Computed values

DFT (r2SCAN) predicts that YFeCoSi2 in I-4m2 has a maximum ρλ over the transport axes of 17.1 ×10⁻¹⁶ Ω m² and a spin polarization of the current of 14 %.

DFT (r2SCAN) predicts that MgOs3B4 in Cmcm has a maximum ρλ over the transport axes of 51.8 ×10⁻¹⁶ Ω m².

DFT (r2SCAN) gives Sr5Al5Sb in P-6m2 a reflectivity (450 nm) of 51 %, a reflectivity (550 nm) of 46 %, a reflectivity (633 nm) of 55 % and a reflectivity (650 nm) of 56 %.

DFT (r2SCAN) gives K2RhBr2Cl4 in I4/mmm a Curie point Tc of 120 K, a molecular-field ordering temperature of 157 K, a Curie-Weiss temperature θCW of 157 K and a magnon band width of 166 meV.